At the r2SCAN+rVV10 level, a gain peak (mostly the O-H stretch of hydrogen-bonded OH bonded to Si; the higher in wavenumber of 2 such) in the infrared difference spectrum (after less before, reacting groups only, field normal to the surface, 20 cm-1 line width) of the step Ru(chd)(CO)3 → Ru(chd)(CO)2* + CO (chd = 1,3-cyclohexadiene) on α-cristobalite SiO2(101) surface with 4.9 single silanol groups per nm² (1.6 nm² cell) (remark: such values missed their lab check in r2SCAN+rVV10; the product may have lower forms) shows a harmonic wavenumber of 3758 cm-1.